Simulation summary

r2SCAN+rVV10 predicts that a-Al$_{2}$O$_{3}$–SiO$_{2}$–HfO$_{2}$–ZrO$_{2}$ (30.7 mol% Al$_{2}$O$_{3}$, 31.4 mol% SiO$_{2}$, 27.5 mol% HfO$_{2}$, 10.5 mol% ZrO$_{2}$) (remark: a learned potential made the glass) has a mass density of 4.612 g/cc, a modulus of elasticity of 127 GPa, a mean cationic coordination number ⟨CN⟩ of 4.90, an average bond length of 1.882 angstrom and a ΔE$_{form}$ of -3.28 eV per atom.